ωB97M-V//ωB97X-D3(BJ) predicts that the vapor-phase ligand metathesis of Ti(CH₃)Cl₃ with Zn(C₂H₅)₂ giving Ti(C₂H₅)Cl₃ and Zn(C₂H₅)(CH₃) has a κ_Eck at 100 °C for the highest-lying TS of 1, a κ_Eck at 200 °C for the highest-lying TS of 1, a κ_Eck at 300 °C for the highest-lying TS of 1 and a κ_Eck at 400 °C for the highest-lying TS of 1. r²SCAN predicts that Beᵢ-B(Ga) in wurtzite GaN (space group P6₃mc) (charge +2, Cs symmetry, local vibrational mode: the 3rd highest of 13) has a Δω_harm (¹¹B→¹⁰B at defect B) of 21.1 cm⁻¹. r2SCAN ΔSCF on r2SCAN+rVV10 geometries predicts that a surface O atom (bonded to 4 Zn; 1.6 Å below the adsorbate-free surface's top heavy atom) beside intact adsorbed EtSH on wurtzite ZnO(101̄0) fluorinated to 11.9 F/nm² (coverage 0.75 × 10¹⁴ cm⁻²) (remark: its lab check passed, but had no case like this; the surface is metastable, as it has a lower form; a bond of the surface opens) has a BE(O 1s) relative to E_vac of the surface prior to adsorption (single-line experimental calibration) of 537.25 eV, a ΔBE(O 1s) vs. the substrate peak of 0.08 eV, an initial-state term of ΔEB(O 1s) relative to the substrate line of -0.13 eV and a relaxation contribution to the O 1s chemical shift with respect to the substrate peak of 0.21 eV. HSE gives Ag on In's site in bixbyite In2O3 (space group Ia-3) (charge +1, spin 1/2, on the In site with 6 O at a mean 2.18 Å, about Ci symmetry, nucleus: O with 1 Ag at 2.04 Å and 3 In at 2.21 to 2.26 Å, 2.04 Å from the atom with the most spin, mean of 4 alike) a spin-up minus spin-down p occupation in the atom's PAW sphere of 0.032 electrons. binary-encounter-Bethe (BEB) theory on Hartree-Fock orbitals with an ωB97M-V threshold gives gaseous BMe2(tBu) (name: (tert-butyl)dimethylborane) (remark: not checked against measurements) an electron kinetic energy at the ionisation cross-section peak (E_peak) of 74 eV. HISS predicts that Ag on Ga's site in CuAu-I ordered InGaAs2 (space group P-4m2) (net spin 0 μB at charge 0 and 1 μB at charge -1) (remark: the spin is unsure; this method missed its lab check) has an acceptor ionization energy (-/0) of 0.19 eV and a (-/0) level's depth below the conduction band minimum of 0.76 eV. PBEsol ΔSCF on r2SCAN+rVV10 geometries predicts that a surface Hf atom (bonded to 6 O, and to O of the adsorbate; 1.4 Å below the adsorbate-free surface's top heavy atom) beside adsorbed atomic O on bare monoclinic-phase HfO₂ (1̄11) substrate (coverage 0.76 × 10¹⁴ cm⁻²) (remark: its lab check passed, but had no case like this; its calibration, in a metal, may not carry over; less sure for a transition metal in a compound) has a BE(Hf 4f7/2) relative to E_vac of the surface prior to adsorption (single-line experimental calibration) of 21.51 eV. r2SCAN ΔSCF on r2SCAN+rVV10 geometries predicts that a C atom (bonded to O and Co, and to Cu of the surface; one of 2 alike) of intact adsorbed Co(CO)3(NO) on clean Cu(111) surface (coverage 1.14 × 10¹⁴ cm⁻²) (remark: its lab check passed, but had no case like this) has a binding energy of the C 1s photoemission line (zero at the Fermi level, calibrated using one measured line) of 286.11 eV. HSE06 on r2SCAN geometries gives an O atom (bonded to 3 Ga; 2.92 Å from the defect) at interstitial H (charge -1; as a hydroxyl; nearest metals Ga at 2.2 Å, In at 2.6 Å, Ga at 2.8 Å, Ga at 2.8 Å and Ga at 3.1 Å) in amorphous In-Ga-O with In:Ga = 1:5 (remark: such values missed their lab check; a learned potential made the glass; metals trap two of the electrons, and in HSE06 such forms are almost never as stable as charge +1; includes a lasting rearrangement of the glass) a C_Q(¹⁷O) of 4.62 MHz. ωB97M-V//ωB97X-D3(BJ) predicts that the gas-phase dissociation PH(NEtMe)2⁺ → PH(NEtMe)⁺ + NEtMe (remark: not checked against measurements) has a fragmentation energy at 0 K of 2.14 eV. DD-RSH-CAM gives Be on Hf's site in HfZrO4 (space group P-1) (an ordered alloy) a (+/2+) level relative to the valence band maximum of 1.85 eV and a (+/2+) level's depth below the conduction band minimum of 4.67 eV. r2SCAN-D4//ωB97X-D3(BJ) gives the protonolysis reaction PtCl₂(CO)₂ + (CH₃)₂NNH₂ → Pt(CH₃N(CH₃)NH)Cl(CO)₂ + HCl in the gas phase (remark: the same calculation in ωB97M-V missed its lab check on transition metals' reaction enthalpies) a ΔH_rxn at 298 K of 42.5 kJ/mol. r2SCAN+rVV10 predicts that a perovskite SrHfO₃ supercell of 8 formula units with 2 Sr replaced by Nd and another 1 Sr removed (cell relaxed to zero stress, most favorable configuration found, in space group Pm) (remark: not checked against measurements; 4f levels left out) has a VBM O fraction of 0.94, a Hf contribution to the conduction band minimum of 0.78, a Sr contribution to the conduction band minimum of 0.10 and an O contribution to the conduction band minimum of 0.08. HSE06-D3(BJ)//r2SCAN+rVV10 predicts that the reaction In(dmae)2* + F* → In vacancy + InF(dmae)2(g) (dmae = 2-dimethylaminoethoxide) at a top In atom (originally bonded to 6 F) on InF₃ (011̄2) surface (cell area 1.17 nm²) (remark: not checked against measurements) has an energy required for desorption of the etch product of 4.84 eV. PBE0-D3(BJ)//ωB97X-D3(BJ) gives the gas-phase dissociation SiCl3(hfac) → SiCl2(hfac) + Cl (hfac: hexafluoroacetylacetonato) (remark: not checked against measurements) a BDE(0 K) of 2.31 eV. rev-vdW-DF2 predicts that CH₂CCH₂ adsorbed on the Al-terminated NiAl(100) surface has a nearest-neighbour C_ads–Al_surf distance of 2.03 angstrom, an internal C-H bond length of the adsorbate of 1.10 angstrom and a C–C bond length in the adsorbate of 1.43 angstrom. r²SCAN predicts that (0001) cleavage through a layer of substitutional Ta on Ru sites in Ru (space group P6₃/mmc) (Ta coverage 5.26 atoms nm⁻² or 1 per 3 primitive 1×1 cells, no net cell charge, cleavage through a 2.13 Å interlayer gap) has an unrelaxed E_sep (opening δ = 2.2 Å) of 5.234 J/m^2 and a rigid separation energy in the large-separation limit of 5.748 J/m^2. r2SCAN with HSE06 band edges predicts that Sr on Al's site in InAlP2 (space group P-4m2) (in the growth that favours it most, with chemical potentials relative to the elements of -2.39 eV for Sr and -1.25 eV for Al) (remark: not converged with the cell's size; not checked against measurements) has a defect formation energy of the 0 charge state for EF at the valence band edge of 2.67 eV, a defect formation energy of the -1 charge state for EF at the valence band edge of 3.18 eV and a formation energy ΔEf with the Fermi level at the center of the bandgap of 2.05 eV. r2SCAN on r2SCAN+rVV10 geometries gives a C atom (bonded to 2 F and C) of intact adsorbed hexafluorobutadiene on clean (100)-oriented MgO surface (coverage 0.71 × 10¹⁴ cm⁻²) (remark: at best metastable, as a reacted form is lower) an atoms-in-molecules (AIM) charge on C in the ground state of 1.04 e. HSE gives V_O defect in amorphous In-Si oxide, In/Si = 5/1 (averaged over 7 sites with 4 In neighbours around the O site, EF at the CBM, relative to ½O₂) (remark: a learned potential made the glass; not checked against measurements) an energy of formation for charge state +2 of 2.63 eV. optB88-vdW//rev-vdW-DF2 predicts that CHCHCHCHCH* + O* → CHCHCCHCH* + OH* on Ir(100) (remark: the same calculation in rev-vdW-DF2 missed its lab check; a lower path, on which other bonds change too, may exist) has an activation energy relative to the separately adsorbed reactants of 1.53 eV. TASK gives a near-interface V_O–H defect in the a-Al₂O₃/β-Ga₂O₃(2̄01) stack (3.3 Å into β-Ga₂O₃ from interface 1) (remark: one site in one model; shallow levels aren't counted; the passivant doesn't stay bonded at the defect) a stable defect charge with Fermi energy at the valence band top of β-Ga₂O₃ of 3 e and a favoured charge state q at EF = E_CBM of β-Ga₂O₃ of 1 e. HSE06 on r2SCAN geometries gives a Ga atom (neighbours O at 1.88, 1.95, 1.97 and 2.05 Å; nearest metal Zn at 2.76 Å; 2.64 Å from the defect) with the most spin in its sphere at an O vacancy holding one H (charge 0; as H on metal; the missing O was bonded to 2 Ga and 1 Zn; nearest metals Zn at 1.6 Å, Ga at 2.0 Å, Ga at 2.6 Å, Ga at 3.2 Å and Zn at 3.2 Å) in amorphous Ga-Zn-O with Ga:Zn = 1:2 (remark: not checked against measurements; a learned potential made the glass; it may ionize in a larger cell; this method's Ga and In couplings were 30 to 70% too small in two measured radicals; the isotropic part lacks core polarization; this form is never the stable one in HSE06) an isotropic average Tr(A)/3 of the ⁶⁹Ga hyperfine tensor of 1889 MHz, a smallest-magnitude principal value of the ⁶⁹Ga hyperfine tensor of 1828 MHz, a principal ⁶⁹Ga HFCC (middle in magnitude) of 1832 MHz and a ⁶⁹Ga hyperfine tensor eigenvalue of greatest magnitude of 2008 MHz. HSE gives In on Ge's site next to a vacancy of Ge in diamond-cubic Ge (space group Fd-3m) (at the measured lattice, charge 0, spin 1/2, about C2h symmetry, nucleus: Ge with 3 Ge at 2.45 to 2.49 Å and 1 In at 2.90 Å, 3.8 Å from the atom with the most spin, mean of 4 alike) (remark: probably depends on the cell's size; sensitive to the k-mesh) a spin density integrated over the atom's Voronoi cell of 0.033 electrons, a PAW-sphere s spin population of the atom of 0.004 electrons and a spin-up minus spin-down p occupation in the atom's PAW sphere of 0.017 electrons. optB86b-vdW on r2SCAN geometries predicts that Ru diffusion via vacancies in IrAl (space group Pm3̄m) (starting from Ru_Al + V_Al, lowest-energy pair with Ru moved to the Ir site) (remark: the same calculation in r2SCAN missed its lab check; an upper bound) has an extrinsic diffusion activation energy (fixed vacancy concentration) of 1.86 eV. r2SCAN+rVV10 predicts that the reaction Al-O + NH3 → Al-NH2 + H-O of one molecule with one Al-O bond in amorphous LaAlO3 (at one 1.79 Å bond picked as typical, with the attacked Al bonded to 4 O, and the leaving O to 2 Al and 1 La at angles of 93° and 126° to the bond) (remark: a learned potential made the glass; the attacked bond doesn't fully break) has a calculated electronic gap of the cell at k = 0 in the transition state (TS) of 4.09 eV and a calculated zone-centre energy gap of the cell at the product geometry of 4.07 eV. PBEsol on r2SCAN geometries gives a vanadium interstitial in Ti₂AlN (space group P6₃/mmc) a V site moment, m(V) of 0 Bohr magnetons. HSE06 on r2SCAN geometries gives the 36 Ga atoms in a-InGaZnO (In:Ga:Zn = 2:3:1) (melt-quench model no. 6, without defects) (remark: such values missed their lab check; a learned potential made the glass) a ⁷¹Ga C_Q magnitude averaged over all sites of 18.0 MHz, a mean absolute ⁷¹Ga quadrupolar coupling constant C_Q over the 23 sites coordinated by 4 O atoms of 19.1 MHz and a mean absolute ⁷¹Ga quadrupolar coupling constant C_Q over the 13 sites coordinated by 5 O atoms of 16.1 MHz. PBEsol ΔSCF on HSE06 geometries predicts that a Si atom (bonded to 4 O at 1.53 to 1.69 Å; 1.5 Å from the defect's centre; 8.0 Å into the amorphous SiO2 from the other interface) at an O dangling bond (backed by one Si) (charge -1; 7.5 Å into the amorphous SiO2 from the interface) in a stack of model structure 4 for the SiO₂-on-Si(001) system (remark: atoms' shifts narrowly missed their lab check; one small model of the interface; the frozen core made Si's shifts 12% too large in test molecules; includes this model's interface dipole) has a BE(Si 2p) − mean BE(Si 2p inside defect-free Si) of 0.78 eV, an initial-state contribution to the Si 2p core-level shift relative to the mean line position inside the defect-free Si of -1.62 eV and a total minus initial-state Si 2p binding energy shift, both relative to the interior average of the defect-free Si of 2.40 eV. rev-vdW-DF2 gives SiH₂I₂* dissociation into SiHI₂* and H* on Si-terminated CoSi₂(111) with 5.4 preadsorbed Co atoms per nm² (A = 1.12 nm²) (remark: this method missed its lab check on clean surfaces' barriers; no saddle was found on the path) a highest energy on the proposed pathway, referenced to products adsorbed on separate slabs of 0.69 eV and a maximum energy along the proposed reaction path, relative to the gas-phase reactant of -2.83 eV. HSE06 on r2SCAN geometries gives an O atom (bonded to 1 In, 1 Ga and 1 Zn at 1.84 to 2.07 Å) in amorphous In-Ga-Zn oxide (In:Ga:Zn = 3:2:1) (defect-free, quenched sample 6) (remark: such values missed their lab check; a learned potential made the glass) a C_Q(¹⁷O) of 3.98 MHz. ωB97M-V//r2SCAN+rVV10 gives the etch step (*N)2(*NH)SiF + HF(g) + NH3(g) → (*N)2SiF2···*NH2 + NH3(g) (HF adding across the Si-N back bond (to *NH), with NH3 as the proton's relay) on β-Si₃N₄(0001) with surface densities of 6.0 NH₂/nm² and 6.0 NH/nm² (cell area 1.50 nm²) (remark: r2SCAN+rVV10 missed its lab check on barriers) an intrinsic barrier from the adsorbed state of 1.80 eV, a transition-state energy relative to the separated reactants of 0.67 eV, a reverse reaction barrier with an intermediate as the initial state of 1.01 eV and a highest overall barrier between any state and a later state, with the desorption step counted of 1.80 eV.